| Formula | Space group | System | Theory | Result | measured |
|---|---|---|---|---|---|
| LaThZn | Ima2 | - | WC | density of states within about 0.4 eV of the Fermi level 1.212 states/eV per atom | - |
| alpha-cristobalite silica | - | (001) face, 8.8 Å film | GGA-PBEsol | calculated band gap 3.67 eV | bulk SiO2 (amorphous, fused silica): band gap = 9.0 eV (298 K) |
| fluorite-type Al2Cu | - | - | WC | density of states within about 0.4 eV of the Fermi level 0.277 states/eV per atom | - |
| orthorhombic W3Mo2 | Fmmm, #69 | (010) face, 4.5 Å film | GGA-PBEsol | density of states within about 0.2 eV of the Fermi level 1.026 states/eV per atom | - |